First-principles data

[r2SCAN+rVV10] amorphous SrTiO3, reaction Ti-O + H2 → Ti-H + H-O of one molecule with one Ti-O bond, at one 1.99 Å bond picked as typical, with the attacked Ti bonded to 5 O, and the leaving O to 2 Ti and 2 Sr at angles of 86°, 97° and 101° to the bond (remark: a learned potential made the glass; other bonds change too; reducing the cations instead may be far more favourable; rough, as the saddle's unstable mode wasn't resolved): ZPE of the transition state minus that of the free gas and the empty glass = 0.16 eV
[harmonic transition-state theory on rev-vdW-DF2] transformation of surface-bound Hf(NH3)Br3 into surface-bound Hf(HBr)(NH2)Br2 on the hafnium/nitrogen-terminated (100) face of HfN (remark: this method missed its lab check on barriers; a structure isn't fully relaxed; a bond is so stretched that an adsorbate may be little more than its pieces): lg(k_rev/s⁻¹) at 300 °C = 7.4
[HSE06 ΔSCF on r2SCAN geometries] a-InZnO (In:Zn = 1:3), O atom (neighbours Zn at 1.87 Å (which has 4 O), Zn at 1.88 Å (4 O), Zn at 1.93 Å (4 O); 2.94 Å from the defect) at an O vacancy (charge 0; the missing O was bonded to 2 In and 1 Zn; nearest metals In at 2.0 Å, In at 2.1 Å, Zn at 2.6 Å, Zn at 2.8 Å and Zn at 3.4 Å) (remark: not checked against measurements; a learned potential made the glass; it may ionize in a larger cell): ΔEB(O 1s) with respect to the pristine-film O average = -0.53 eV
[PBEsol ΔSCF on r2SCAN+rVV10 geometries] clean, distorted cubic TaN(100) surface, N atom (bonded to 2 C and Hf, and to Ta of the surface; one of 3 alike) of intact adsorbed HfCp(NMe2)3, adsorbate coverage of 0.65 per nm² (remark: not checked against measurements; the thin slab distorts; the surface is metastable, as it has a lower form; the slab is probably too thin, so it may be 0.4 eV off; a bond of the surface opens): core-level N 1s binding-energy shift (relative to N bonded to 2 C and Hf in gaseous HfCp(NMe2)3, a mean over 3 such atoms, after adding the adsorbate-free surface's work function) = -0.50 eV
[RPBE ΔSCF on r2SCAN+rVV10 geometries] bare Cu(110) surface, surface Cu atom (bonded to H and 11 Cu; 1.0 Å below the adsorbate-free surface's top heavy atom) beside the adsorbed product of the step N2H4 → NHNH2* + H* (N2H4 dissociates at a bond to H), adsorbate coverage of 0.93 per nm² (remark: the product may have lower forms): Cu 2p3/2 core-level binding energy relative to EF (calibrated against one experimental peak) = 932.73 eV, EB(Cu 2p3/2) − EB(substrate Cu 2p3/2) = -0.08 eV
[LC-ωPBE-D3(BJ)/SMD//B3LYP-D4] aqueous reaction in which H2O2 combined with HCl oxidizes the silicon–silicon bond of SiH2F-SiH3 (a molecular model of silicon), 3 more explicit waters, c(etchant) = 1 mol/L, etchant preassembled, oxidation in one step (remark: this method missed its lab check; the change with temperature is unreliable): log10 of the pseudo-first-order Eyring rate constant per bond in s⁻¹ at 80 °C and 1 mol/L preassociated etchant = -4.9
[HSE06 hybrid DFT] germanium vacancy close to the Ge(001)/GeO2 interface, 7.9 Å into Ge from interface 1, 4-fold Ge-coordinated site (remark: one site in one model; shallow levels aren't counted): energetically favored charge state with EF at the VBM of germanium = 0.00 e, stable charge state with the Fermi level at the conduction band minimum of Ge = -2 e
[PW6B95-D3(BJ)//ωB97X-D3(BJ)] homogeneous gas-phase protolytic reaction between YCl3 and CH3OH producing Y(CH3O)Cl2 and HCl (remark: the same calculation in ωB97M-V missed its lab check on transition metals' reaction enthalpies): molar reaction enthalpy ΔrH at T = 298 K = 30.0 kJ mol⁻¹
[r2SCAN meta-GGA] amorphous In-Zn oxide (In:Zn = 5:1), In atom (bonded to 5 O and 1 H; to 5 O without the defect; 2.36 Å from the defect) at interstitial H (charge -1; as H on metal; nearest metals Zn at 1.7 Å, In at 2.2 Å, In at 2.4 Å, Zn at 3.1 Å and In at 3.1 Å) (remark: not checked against measurements; a learned potential made the glass; usually not the lowest form at this charge; includes a lasting rearrangement of the glass; without the cell's charged background, about 0.2 eV higher per unit of positive charge; with the core hole its sign may differ): In 1s binding energy shift in the initial-state approximation, relative to the In mean in the pristine film = -0.14 eV, initial-state chemical shift of the In 1s XPS binding energy from the same atom's defect-free value = 0.07 eV
[LAK on r2SCAN geometries] amorphous Ga-Zn oxide (Ga:Zn = 1:1), O atom (bonded to 1 Ga and 3 Zn; 3.92 Å from the defect) at an O vacancy (charge 0; the missing O was bonded to 1 Ga and 2 Zn; nearest metals Ga at 1.5 Å, Zn at 1.6 Å, Zn at 1.7 Å, Zn at 3.5 Å and Zn at 3.6 Å) (remark: such values missed their lab check; a learned potential made the glass): electric quadrupole coupling constant C_Q of the O-17 nucleus = -2.39 MHz
[optB88-vdW//rev-vdW-DF2] reaction Rh(acac)(cod)* → Rh(CH3C(O)CHC(CH2)O)(cod)* + H* on Rh(111) precovered with 23.5 B per nm², 1.57 nm² cell, acac: acetylacetonate, cod: 1,5-cyclooctadiene (remark: the same calculation in rev-vdW-DF2 missed its lab check on clean surfaces' barriers; the surface itself rearranges; an adsorbed state may be short-lived; the layer has a lower arrangement that the search missed; the search may have missed a lower arrangement of the layer): ETS − EIS, with the adsorbed reactant as initial state = 1.32 eV
[r2SCAN meta-GGA] O vacancy–N complex near the amorphous Al2O3/bixbyite In2O3(001) interface, 7.3 Å inside the bixbyite In2O3 layer, measured from interface 1 (remark: one site in one model; a lower electronic state wasn't relaxed; the defect moves or rebonds away from this site; an unsure charge correction; not checked against measurements): energy released on capturing an isolated nitrogen atom from vacuum (EF − EV = 0 in bixbyite In2O3) = 2.96 eV
[HISS] hafnium zirconate (space group Pc, No. 7), (Sc(Hf) + V(O)) complex, O position, neighbour shell 2 Hf + 1 Zr averaging 2.11 Å, spin moment 1 μB at q = -2, 0 μB at q = -3, metastable at q = -2 (remark: the pair isn't bound at some charges; the host also self-traps holes; such values missed their lab check): photoluminescence linewidth at 0 K for recombination of a valence-band hole with the defect in charge state -3 = 0.43 eV
[LAK on r2SCAN geometries] a-InGaO (In:Ga = 1:5), Ga atom (bonded to 4 O; to 5 O without the defect; 2.20 Å from the defect) at an O vacancy (charge +2; the missing O was bonded to 4 Ga; nearest metals Ga at 2.2 Å, Ga at 2.3 Å, Ga at 3.1 Å, Ga at 3.1 Å and Ga at 3.1 Å) (remark: such values missed their lab check; a learned potential made the glass; includes a lasting rearrangement of the glass): gallium-71 quadrupolar coupling C_Q = 10.2 MHz
[r2SCAN+rVV10 + harmonic transition-state theory on rescaled rev-vdW-DF2 geometries and vibrations] outward hopping of atomic O at the Ir(111) facet, 9 O adatoms per cell (15.5 per nm²), the least tightly bound one going from its lowest-energy absorbed state 2.15–4.3 Å deep to the lowest-energy one up to 2.15 Å deep, the rest staying on the surface (remark: not checked against measurements; a lower route may have been missed; the saddle leads to a state with a displaced host atom): log₁₀(k/s⁻¹) at 200 °C = -13.5, log₁₀(k/s⁻¹) at 300 °C = -8.9, log₁₀(k/s⁻¹) at 400 °C = -5.6
[r2SCAN meta-GGA] amorphous Ga2O3, Ga atom (neighbours O at 1.90, 2.01, 2.01, 2.05 and 2.18 Å; H at 1.73 Å; nearest metal Ga at 2.96 Å; 1.73 Å from the defect) at an O vacancy with one H 3.4 Å away (charge 0; as H on metal; the missing O was bonded to 3 Ga; the metals nearest to the vacant site are Ga at 2.2 Å, Ga at 2.4 Å, Ga at 2.6 Å, Ga at 3.1 Å and Ga at 3.3 Å) (remark: a learned potential made the glass; this form is never the stable one in HSE06): s-orbital spin population in the atom's PAW sphere = 0.002 electrons, spin-up minus spin-down p occupancy of the atom's PAW sphere = 0.002 electrons, local d spin magnetization in the PAW sphere = 0.002 electrons
[HSE06 on r2SCAN+rVV10 geometries] HfSSe (Se-Hf-S from the top) on SnS2 in the AbC BcA stacking, stacking order: bottom → top, anions: uppercase, in-plane lattices: strained to match (remark: not checked against measurements): valence band edge Ev at the zone centre relative to the vacuum above the top surface = -6.326 eV, projected weight of the highest-energy valence band state on layer 1 from the bottom = 0.00 %, projected weight of the highest-energy valence band state on layer 2 from the bottom = 100 %, CBM energy at the M point referenced to the top-surface vacuum level = -5.049 eV, fraction of the CBM probability density in layer 1 from the bottom = 65 %, fraction of the CBM probability density in layer 2 from the bottom = 35 %
[binary-encounter-Bethe (BEB) theory on G0W0 levels//ωB97X-D3(BJ)] gaseous Ni(PF3)2, name: bis(trifluorophosphine)nickel (remark: not checked against measurements): maximum of the total ionization cross section σ_ion(E) for electron collisions = 16.7 Å², incident electron energy at maximum ionization cross section = 113 eV
[optB88-vdW//PBE0-D3(BJ)] the gas-phase reaction CH3CH2NH2 → CH2NH2 + CH3 (remark: not checked against measurements): enthalpy change for the reaction at 298 K = 324.8 kJ mol⁻¹
[r2SCAN-D4//ωB97X-D3(BJ)] reactant complex of the gas-phase abstraction Rh(EtCp)(cod) + H → Rh(cyclo[C(CH2CH2)CHCHCHCH])(cod) + H2, doublet; cod: 1,5-cyclooctadiene (remark: not checked against measurements): enthalpy change from the free reactants at 298 K = -78.7 kJ mol⁻¹
[r2SCAN+rVV10//rev-vdW-DF2] HCOOH* → HCO* + OH* on CH2CHCHCH2-precovered Ru(0001) (2.0 CH2CHCHCH2/nm²), 1.02 nm² surface supercell (remark: the same calculation in rev-vdW-DF2 missed its lab check on clean surfaces' barriers; any barrier to entering the layer is left out): TS energy vs. gas-phase reactant = -0.69 eV
[PBEsol at r2SCAN's lattice] C (space group Fd-3m), S on C's site next to S on C's site, charge 0, C2h but nearly D3d symmetry: bond length r(S–S) in the defect center = 1.649 Å
[r2SCAN on HSE06 geometries] α-aluminum(III) oxide, (La(Al) + Cu(i)) complex, charge 0, spin 1/2, about C1 symmetry, nucleus: O with 4 Al at 1.85 to 1.99 Å, 2.4 Å from the atom with the most spin (remark: this charge is never the stable one): oxygen-17 quadrupole coupling constant (QCC) = 2.31 MHz, spin-up minus spin-down electron count in the atom's Voronoi cell = 0.056 electrons
[HSE06-D3(BJ)//r2SCAN+rVV10] Ge(001)-(2×1), bare except at the reaction site, reaction In(CH3)2* → InCH3* + CH3* (decomposition of an adsorbed fragment; the group's CH3 moves to a surface Ge atom that is three or more bonds from its site, and its In atom bonds to a surface Ge atom that is two bonds from its site) at the two atoms of one dimer (Ge-In(CH3)2 and Ge-CH3), surface cell area 2.56 nm² (remark: not checked against measurements; the reference surface relaxed to a lower form): reaction energy (ΔE_rxn) = -0.65 eV, reaction energy for forming the product at the most favorable site found = -1.04 eV
[LAK on r2SCAN geometries] amorphous 2:1:3 indium-gallium-zinc oxide, O atom (bonded to 2 In and 2 Zn; 3.98 Å from the defect) at an O vacancy (charge +2; the missing O was bonded to 2 In and 2 Zn; nearest metals Zn at 1.8 Å, In at 2.6 Å, Zn at 2.6 Å, In at 2.7 Å and In at 3.4 Å) (remark: such values missed their lab check; a learned potential made the glass; includes a lasting rearrangement of the glass): electric quadrupole coupling constant C_Q of the O-17 nucleus = -2.18 MHz
[r2SCAN+rVV10] bare GaAs(110), etch step *GaBr + Br2(g) → *GaBr-Br + Br (on 1 As), where Br is shared with Ga (Br2 splitting its Br-Br bond; once the site has reacted with 1 Br2), 1.35 nm² cell: r(Ga–Br) (newly formed bond, product) = 2.46 Å
[LAK on r2SCAN geometries] a-InZnO (In:Zn = 2:1), In atom (bonded to 6 O; 3.75 Å from the defect) at an O vacancy holding one H (charge -1; as H on metal; the missing O was bonded to 3 In; nearest metals In at 1.7 Å, In at 2.3 Å, In at 2.5 Å, In at 3.0 Å and In at 3.0 Å) (remark: such values missed their lab check, which had only other elements; a learned potential made the glass; the structure isn't a minimum in HSE06; it may ionize in a larger cell; metals trap two of the electrons, and in HSE06 such forms are almost never as stable as charge +1): C_Q(¹¹⁵In) = 144 MHz
[r2SCAN meta-GGA] HfO2 (space group Pca21), C on O's site next to interstitial H, charge +3, at a 3-fold site of O, C1 symmetry, atom: the defect's C, with 1 H, 2 O and 3 Hf as neighbours: largest eigenvalue of the on-site force-constant matrix (all other atoms held fixed) = 46.2 eV/Å², self-force constant along the middle principal axis with the rest of the lattice frozen = 30.5 eV/Å², on-site force constant along the softest direction (all other atoms fixed) = 24.3 eV/Å²
[rev-vdW-DF2] β-Si3N4(0001) with NH2 and NH coverages of 6.0 and 6.0 nm⁻², band of the antisymmetric Si-N stretch of NH2 bonded to two Si (one mode per cell) at the reacting site before the step N-MoF5* + N2H4 → N-MoF4(NHNH2)* + HF (earlier: MoF6 binds at N-H and loses F as HF; one surface proton had also moved), 1.5 nm² supercell (remark: not checked against measurements; less sure, as it couples to atoms that were held): infrared intensity per cell for polarization perpendicular to the surface = 2.9 km/mol
[r2SCAN meta-GGA] a-GaZnO (Ga:Zn = 2:1), O atom (bonded to 3 Ga; 2.94 Å from the defect) at an O vacancy holding two H (charge +2; as one H on metal and a hydroxyl; the missing O was bonded to 2 Ga and 2 Zn; nearest metals Ga at 1.9 Å, Zn at 1.9 Å, Ga at 2.4 Å, Zn at 2.5 Å and Zn at 3.3 Å) (remark: not checked against measurements; a learned potential made the glass; without the cell's charged background, about 0.2 eV higher per unit of positive charge; with the core hole its sign may differ): O 1s binding energy shift in the initial-state approximation, relative to the O mean in the pristine film = 0.54 eV, initial-state chemical shift of the O 1s XPS binding energy from the same atom's defect-free value = 0.07 eV
[ωB97M-V/SMD//B3LYP-D4] the second intermediate in the aqueous oxidation of the Si-Si bond of SiF3-SiH2F (a cluster model of silicon) by HO2⁻, 3 further explicit waters, etchant at 1 mol/L, multistep oxidation; at this point: with the bond whole: Si-Si Wiberg bond order (bond to the leaving group) = 0.85, q_IAO(central Si) = 1.56 e, IAO-derived partial atomic charge on the Si being displaced = 0.91 e
[binary-encounter-Bethe (BEB) theory on Hartree-Fock orbitals with an ωB97M-V threshold] gaseous SiPhCl3, name: trichloro(phenyl)silane (remark: this method missed its lab check): maximum of the total ionization cross section σ_ion(E) for electron collisions = 23.1 Å²